Simulation summary

formula, symmetry, system, functional, remark, result
Al3La4I6, "P-31m, #162", -, r²SCAN, -, net moment 0.1 μB/atom
BeZnTe2, "P-4m2, #115", -, HSE, -, calculated band gap 2.4 eV
HfTa2N, P4/nmm, -, "the Boltzmann equation for a metal (r²SCAN, scaled by Ziman's formula, with PBEsol's spin-orbit correction)", -, "phonon-limited resistivity at 77 K by Ziman's formula in r2SCAN, with any correction for spin-orbit coupling 6.62 μΩ cm"
Au5PdK3, "P-3m1, #164", -, "r²SCAN, from the optical spectrum", -, plasma energy of the free electrons 4.13 eV
Mg5SiAs2, "R-3m, #166", "wavelength: 850, thickness: 600, diameter: 5, bias: 1.2, gap: HSE06, bands: hse06", "HSE06, with r²SCAN's spin-orbit correction", -, calculated band gap in the photodiode 1.05 eV
Ga2Pt2Ca3, "Pbcm, #57", -, r²SCAN, -, net moment 0.0 μB/atom
ilmenite-type MnMgO3, -, temperature: 300, "Boltzmann equation in PET-OMat, on a structure that the potential relaxed and DFT didn't", without scattering by spins, lattice thermal conductivity along b at 300 K by the Boltzmann equation in a learned potential 19.65 W/(m K); lattice thermal conductivity along c at 300 K by the Boltzmann equation in a learned potential 14.36 W/(m K)
BaThTe3, Pnma, -, r²SCANh, -, energy of formation -1.8 eV/atom
YOF, P2/c, -, r²SCAN, -, net moment 0.0 μB/atom
VHfO3, "R3c, #161", "temperature: 300, mass of: Hf, mass: 51.0", "Boltzmann equation in r²SCAN+U, with Hf's mass set to 51", -, "mean width of the phonons, as a share of their frequency, at 300 K by the Boltzmann equation in r2SCAN+U, with one element's mass changed 0.90 %; share of the lattice thermal conductivity that is tunnelling between modes at 300 K by the Boltzmann equation in r2SCAN+U, with one element's mass changed 1.00 %; share of the heat-carrying phonons' scattering that is by four-phonon collisions at 300 K by the Boltzmann equation in r2SCAN+U, with one element's mass changed 3.0 %; free path beyond which half of the heat is carried at 300 K by the Boltzmann equation in r2SCAN+U, with one element's mass changed 51.9 nm"
CuSeS, P213, -, "r²SCAN+rVV10, from the optical spectrum", -, plasma energy of the free electrons 3.97 eV
OsGe2, C2/m, -, "HSE06, intrinsic part, bands filled at 300 K", -, spin Hall conductivity in HSE06 10 ħ/e S/cm; spin Hall conductivity in HSE06 with the spin along its own flow 13 ħ/e S/cm